DFT results

| Crystal | Space group | Method | Result |
|---|---|---|---|
| tetragonal CrMn<sub>2</sub>Rh<sub>9</sub> | P4/mmm | r2SCAN meta-GGA | elastic constant (C11) 340 GPa; elastic constant (C12) 170 GPa; elastic constant (C13) 167 GPa; elastic constant (C33) 337 GPa; elastic constant (C44) 163 GPa; elastic constant (C66) 172 GPa |
| triclinic K<sub>3</sub>In(IO<sub>3</sub>)<sub>6</sub> | P-1 | r2SCAN meta-GGA | elastic constant (C11) 57.1 GPa; elastic constant (C12) 14.1 GPa; elastic constant (C13) 17.5 GPa; elastic constant (C22) 62.4 GPa; elastic constant (C23) 14.1 GPa; elastic constant (C33) 63.8 GPa |
| La5Cu2Ge | I4/mcm | r2SCAN meta-GGA | elastic constant (C11) 69.0 GPa; elastic constant (C12) 39.8 GPa; elastic constant (C13) 32.0 GPa; elastic constant (C33) 60.1 GPa; elastic constant (C44) 16.4 GPa; elastic constant (C66) 16.4 GPa |
| monoclinic C<sub>12</sub>H<sub>14</sub>N<sub>6</sub>O | Cc | r²SCAN+rVV10 | elastic constant (C46) -1.4 GPa |
| trigonal CaMg<sub>2</sub>P<sub>2</sub> | P-3m1 | r2SCAN meta-GGA | elastic constant (C11) 127 GPa; elastic constant (C12) 40.0 GPa; elastic constant (C13) 29.0 GPa; elastic constant (C33) 107 GPa; elastic constant (C44) 49.6 GPa; elastic constant (C14) -1.6 GPa |
| monoclinic IrAsP | P2<sub>1</sub>/c | r2SCAN meta-GGA | elastic constant (C46) -30.5 GPa |
| K9Sm3Si12O32F2 | P-1 | r2SCAN meta-GGA | elastic constant (C44) 44.1 GPa; elastic constant (C55) 23.1 GPa; elastic constant (C66) 31.4 GPa; elastic constant (C14) 3.1 GPa; elastic constant (C15) -1.0 GPa; elastic constant (C16) 2.1 GPa |
| monoclinic Y<sub>2</sub>Pd<sub>2</sub>Ga<sub>3</sub> | C2/m | r2SCAN meta-GGA | elastic constant (C44) 67.9 GPa; elastic constant (C55) 42.5 GPa; elastic constant (C66) 31.8 GPa; elastic constant (C15) 5.0 GPa; elastic constant (C25) -7.6 GPa; elastic constant (C35) 8.6 GPa |
| monoclinic V<sub>2</sub>RuPt | C2/m | r2SCAN meta-GGA | elastic constant (C11) 389 GPa; elastic constant (C12) 147 GPa; elastic constant (C13) 188 GPa; elastic constant (C22) 421 GPa; elastic constant (C23) 143 GPa; elastic constant (C33) 393 GPa |
| Mo3IrB3 | Cmcm | r2SCAN meta-GGA | elastic constant (C44) 201 GPa; elastic constant (C55) 211 GPa; elastic constant (C66) 209 GPa |
| Pt8Al | I4/mmm | r2SCAN meta-GGA | elastic constant (C11) 377 GPa; elastic constant (C12) 181 GPa; elastic constant (C13) 229 GPa; elastic constant (C33) 328 GPa; elastic constant (C44) 99.4 GPa; elastic constant (C66) 56.1 GPa |
| monoclinic Y<sub>3</sub>Pd<sub>2</sub>Ga<sub>4</sub> | C2/m | r2SCAN meta-GGA | elastic constant (C46) -3.9 GPa |
| rhombohedral AgScS<sub>2</sub> | R-3m | r2SCAN meta-GGA | elastic constant (C11) 86.2 GPa; elastic constant (C12) 30.2 GPa; elastic constant (C13) 46.9 GPa; elastic constant (C33) 218 GPa; elastic constant (C44) -0.1 GPa; elastic constant (C14) 2.6 GPa |
| cubic V<sub>6</sub>CoGa | Pm-3 | r2SCAN meta-GGA | elastic constant (C11) 359 GPa; elastic constant (C12) 127 GPa; elastic constant (C44) 85.0 GPa |
| orthorhombic Ga<sub>2</sub>Al<sub>2</sub>Sb<sub>2</sub>O<sub>9</sub> | Pbam | r2SCAN meta-GGA | elastic constant (C44) 83.8 GPa; elastic constant (C55) 61.8 GPa; elastic constant (C66) 90.0 GPa |
| tetragonal MoRh<sub>2</sub>Zn | P4/mmm | r2SCAN meta-GGA | elastic constant (C11) 418 GPa; elastic constant (C12) 122 GPa; elastic constant (C13) 182 GPa; elastic constant (C33) 299 GPa; elastic constant (C44) 143 GPa; elastic constant (C66) 91.9 GPa |